Calculated properties

ordered Sr0.5Ca0.5ZrO3 [Pmm2, orthorhombic] / MACE-MPA-0 (machine-learned potential) / volume: 14.9 Å³/atom
ordered BaAl2As0.5P1.5 [P2_1, monoclinic], under uniaxial strain of -0.5% in the [100] direction / PBE+D4 / volume: 23.9 Å³/atom